We ran GGA-PBEsol on a neutral calcium-site vacancy (V_Ca) in tetragonal Ca2 Cu1 Ir1 N1 in P4/mmm (periodic cell with 30 atoms) and found that its N(E) within ~0.4 eV of EF is 0.396 states/eV per atom.
We ran GGA-PBEsol on neutral niobium on the rhodium site (Nb_Rh) in cubic Nb3 Rh1 in Fm-3m (periodic cell with 32 atoms) and found that its N(E) within ~0.4 eV of EF is 0.723 states/eV per atom.
When a neutral strontium-site vacancy (V_Sr) (site 1 of 2) in hexagonal Pd1 Sr1 Te1 in P-6m2 (periodic cell with 36 atoms) is calculated with GGA-PBEsol, the N(E) within ~0.4 eV of EF is 0.172 states/eV per atom.
When a neutral cobalt-site vacancy (V_Co) in cubic B1 Co6 Sc2 in Fm-3m (periodic cell with 36 atoms) is calculated with GGA-PBEsol, the N(E) within ~0.4 eV of EF is 1.271 states/eV per atom and the maximum site-projected spin moment is 0.696 Bohr magnetons.
We ran GGA-PBEsol on lanthanum at the tantalum position (La_Ta) in A15 Ta3Sn (1 in every 24 substituted) and found that its N(E) within ~0.4 eV of EF is 0.952 states/eV per atom.
We ran LDA on trigonal Hf3 Se6 Te4 Zr2 in P3m1 and found that its N(E) within ~0.4 eV of EF is 0.257 states/eV per atom.
We ran r²SCAN on germanium at the aluminum position (Ge_Al) (site 3 of 3) in tetragonal Al5 Ir4 Nb1 in P4/mmm (1 in every 20 substituted) and found that its N(E) within ~0.4 eV of EF is 0.322 states/eV per atom.
We ran HSE on a neutral iridium-site vacancy (V_Ir) in cubic Co4 Ir1 Ta1 in F-43m (periodic cell with 24 atoms) (remark: doubtful: the run may have ended in a false, metastable or unconverged electronic or spin state) and found that its N(E) within ~0.4 eV of EF is 0.384 states/eV per atom, its spin polarization ratio near the Fermi energy is -20.09 % and its total spin magnetic moment of the cell is 28.64 Bohr magnetons.